Computed values

[GGA-PBE] Li4Ag8Zn3Ga (space group Pm-3m) (remark: doubtful: it includes the strain energy of another functional's geometry): mixing enthalpy with respect to Fm-3m LiAg2Ga and Fm-3m LiAg2Zn = -0.646 meV per atom